Computed values

Bi4La5Te in Immm by DFT (r2SCAN) => mass per unit volume 7.56 g/cm3, energy above the convex hull of competing phases 3 meV atom⁻¹, cohesive energy of the solid 4.54 eV per atom, electronic DOS g(EF) 0.30 per eV per atom
Ta2Hf3Ge3 in P6_3/mcm by DFT (PBEsol) => shear modulus G 63 GPa, Young's modulus of elasticity 168 GPa
Zr2C in P-3m1 by DFT (PBEsol) => magnetic moment 0.00 Bohr magnetons per atom
Ta2B(112) surface in I4/mcm by DFT (r2SCAN) => work function 3.37 eV